Computed values

We ran HSE06 (partly with r²SCAN force constants) + T-matrix and Boltzmann transport on a K_C center in 4H-silicon carbide (P6_3mc, #186) (hexagonal C position in the 4H lattice, charge q = +1, 2 unpaired e⁻, free-carrier scattering omitted, directional avg.) (remark: the same calculation in r2SCAN missed its lab check on dopants that give free carriers; the defect's scattering is probably a little low; leaves out scattering by the defect's spin or reorientation; from a small supercell, whose images affect the defect strongly) and found that its defect concentration giving Δκ_L/κ_L,0 = −10% at room temperature is 1.8e+18 per cm³ and its defect concentration giving Δκ_L/κ_L,0 = −50% at room temperature is 4.6e+19 per cm³.